Simulation summary

Within RPBE, diffusion of the N vacancy along the (0001) twin boundary in WC-type TaN (remark: not checked against measurements) is found to have a defect formation energy at the boundary minus that of the same defect in bulk TaN of -1.76 eV.